## HgBe2S3 (Fdd2, #43)
G0W0@r2SCAN results
theoretical Eg^G₀W₀: 3.61 eV

## Zr2GeAsTe2 (P-4m2, #115)
r2SCAN+D4 results
net spin moment: 0.0 μB per atom

## Mg15PbSn16As16P16 (C2, #5)
HSEsol results
net spin moment: 0.0 μB per atom

## Hf2AlSi2 (Immm)
r2SCAN results
ρ_calc: 8.81 g cm⁻³
energy above the convex hull of competing phases: 15 meV/atom
cohesive energy: 5.80 eV per atom
DOS at EF: 0.39 per eV per atom

## CaNi2P2 (I4/mmm, #139)
r2SCAN+rVV10 results
formation enthalpy: -0.9 eV per atom

## Ga5P3Te3 (Pmm2, #25)
HSE06 results
theoretical band gap: 0.3 eV

## Rh2InSi (Pmmn, #59)
r2SCAN+rVV10 results
elongation ratio of the Wulff shape: 1.15
flatness of the Wulff polyhedron: 1.074
percentage of total facet area from the dominant form in the equilibrium morphology: 24 %
area-weighted mean surface energy from the Wulff construction: 1.75 J/m2
formation energy at a particle size of 5 nm: -0.451 eV per atom
ECS sphericity: 0.95

## ScIn(BO3)2 (R-3, #148), gap: HSE06, wavelength: 589, thickness: 500
r2SCAN with independent particles and HSE06's gap, at long wavelengths results
long-wavelength refractive index (IPA): 1.82
static birefringence Δn (IPA): 0.070

## TaNb4C4 (I4/m, #87)
r2SCAN results
ρ_calc: 9.02 g cm⁻³
cohesive energy: 7.77 eV per atom
DOS at EF: 0.34 per eV per atom

## HoZrCo4 (F-43m, #216)
r2SCAN results
remark: 4f moments left out
largest atomic magnetic moment: 1.34 μB
μ_0M_s: 0.48 T
abs(P(EF)): 23 %
FM stabilisation energy against the most favourable competing order: 36 meV per magnetic atom

## VRh (Cmmm, #65)
r2SCAN, from the Fermi surface results
directionally averaged Drude plasma energy: 3.53 eV

## Sc2BiTe (10-14) surface (R-3m, #166)
r2SCAN+rVV10 results
work function φ: 3.5 eV